At the r2SCAN level, a Zn atom (bonded to 4 O at 1.95 to 2.16 Å) in a-InGaZnO (In:Ga:Zn = 1:3:6) (defect-free, quenched sample 5) (remark: such values missed their lab check; a learned potential made the glass) shows a ⁶⁷Zn C_Q of 22.5 MHz and an asymmetry η_Q of the quadrupole coupling tensor of 0.45. At the HSE06 on r2SCAN geometries level, a Zn atom (bonded to 4 O; 2.49 Å from the defect) at interstitial H (charge -1; as a hydroxyl; nearest metals Zn at 2.3 Å, Zn at 2.5 Å, Zn at 2.5 Å, Zn at 2.5 Å and In at 2.8 Å) in amorphous indium zinc oxide with an atomic In:Zn ratio of 1:5 (remark: such values missed their lab check; a learned potential made the glass; it may ionize in a larger cell; metals trap two of the electrons, and in HSE06 such forms are almost never as stable as charge +1; includes a lasting rearrangement of the glass; the sign means little, as η is near 1) shows a ⁶⁷Zn C_Q of 27.6 MHz. According to HSE06 on r2SCAN geometries, a Zn atom (bonded to 4 O at 1.98 to 2.07 Å) in amorphous Ga-Zn oxide (Ga:Zn = 1:5) (defect-free, quenched sample 6) (remark: such values missed their lab check; a learned potential made the glass) has a ⁶⁷Zn C_Q of 14.4 MHz. At the LAK on r2SCAN geometries level, a Zn atom (bonded to 4 O; 3.92 Å from the defect) at an O vacancy (charge +2; the missing O was bonded to 1 Ga and 3 Zn; nearest metals Ga at 1.8 Å, Zn at 2.0 Å, Zn at 2.3 Å, Zn at 2.5 Å and Ga at 2.9 Å) in a-InGaZnO (In:Ga:Zn = 1:1:4) (remark: such values missed their lab check; a learned potential made the glass; the sign means little, as η is near 1) shows a ⁶⁷Zn C_Q of -11.0 MHz. At the r2SCAN level, a Zn atom (bonded to 5 O; 3.48 Å from the defect) at interstitial H (charge -1; as H on metal; nearest metals Zn at 1.6 Å, Ga at 1.8 Å, Zn at 2.4 Å, Ga at 3.0 Å and Zn at 3.1 Å) in amorphous gallium zinc oxide with an atomic Ga:Zn ratio of 1:1 (remark: such values missed their lab check; a learned potential made the glass; usually not the lowest form at this charge) shows a ⁶⁷Zn C_Q of -20.6 MHz and an asymmetry η_Q of the quadrupole coupling tensor of 0.80. According to HSE06 on r2SCAN geometries, a Zn atom (bonded to 4 O; 3.89 Å from the defect) at an O vacancy (charge +2; the missing O was bonded to 1 Ga and 2 Zn; nearest metals Zn at 2.3 Å, Zn at 2.6 Å, Ga at 2.9 Å, Zn at 3.1 Å and Zn at 3.1 Å) in amorphous Ga-Zn oxide (Ga:Zn = 1:2) (remark: such values missed their lab check; a learned potential made the glass) has a ⁶⁷Zn C_Q of -25.4 MHz. At the HSE06 on r2SCAN geometries level, a Zn atom (bonded to 4 O; 3.32 Å from the defect) at interstitial H (charge +1; as a hydroxyl; nearest metals Zn at 2.3 Å, Ga at 2.5 Å, Ga at 2.6 Å, In at 2.6 Å and In at 2.9 Å) in amorphous In-Ga-Zn oxide (In:Ga:Zn = 2:1:3) (remark: such values missed their lab check; a learned potential made the glass; the sign means little, as η is near 1) shows a ⁶⁷Zn C_Q of 20.3 MHz. According to HSE06 on r2SCAN geometries, a Zn atom (bonded to 4 O; to 5 O without the defect; 2.64 Å from the defect) at interstitial H (charge -1; as H on metal; nearest metals In at 1.8 Å, In at 1.9 Å, Zn at 2.6 Å, In at 3.2 Å and Zn at 3.5 Å) in amorphous indium zinc oxide with an atomic In:Zn ratio of 2:1 (remark: such values missed their lab check; a learned potential made the glass; usually not the lowest form at this charge) has a ⁶⁷Zn C_Q of 22.5 MHz. According to HSE06 on r2SCAN geometries, a Zn atom (bonded to 4 O; 3.38 Å from the defect) (the lower in coupling of 2 such) at interstitial H (charge -1; as H on metal; nearest metals Zn at 1.7 Å, Zn at 1.8 Å, Zn at 2.4 Å, Zn at 3.0 Å and Zn at 3.3 Å) in amorphous indium zinc oxide with an atomic In:Zn ratio of 1:3 (remark: such values missed their lab check; a learned potential made the glass; it may ionize in a larger cell; usually not the lowest form at this charge) has a ⁶⁷Zn C_Q of 28.9 MHz. According to LAK on r2SCAN geometries, a Zn atom (bonded to 4 O; 3.31 Å from the defect) at an O vacancy (charge 0; the missing O was bonded to 1 In and 3 Zn; nearest metals Zn at 1.7 Å, Zn at 1.8 Å, In at 2.2 Å, Zn at 2.7 Å and In at 3.0 Å) in amorphous indium zinc oxide with an atomic In:Zn ratio of 1:2 (remark: such values missed their lab check; a learned potential made the glass; it may ionize in a larger cell; includes a lasting rearrangement of the glass) has a ⁶⁷Zn C_Q of 7.4 MHz. According to HSE06 on r2SCAN geometries, a Zn atom (bonded to 4 O; 3.39 Å from the defect) at interstitial H (charge -1; as H on metal; nearest metals Ga at 1.6 Å, In at 1.9 Å, Ga at 2.9 Å, In at 3.3 Å and Ga at 3.4 Å) in a-InGaZnO (In:Ga:Zn = 2:3:1) (remark: such values missed their lab check; a learned potential made the glass; usually not the lowest form at this charge; includes a lasting rearrangement of the glass) has a ⁶⁷Zn C_Q of 10.2 MHz. According to HSE06 on r2SCAN geometries, a Zn atom (bonded to 5 O at 2.01 to 2.23 Å) in a-InGaZnO (In:Ga:Zn = 5:1:6) (defect-free, quenched sample 5) (remark: such values missed their lab check; a learned potential made the glass) has a ⁶⁷Zn C_Q of 13.3 MHz.